Simulation summary

compound, symmetry, method, G-modulus [GPa], E-modulus [GPa]
Mo4Zr9O3, P6_3/mmc, r²SCAN, 72, 190
Cd2MgO3, P-3m1, r²SCAN, 67, 174
Sc26CsC20, Fm-3m, r²SCAN, 56, 145
SrCa3Cd2O6, C2/m, r²SCAN, 63, 161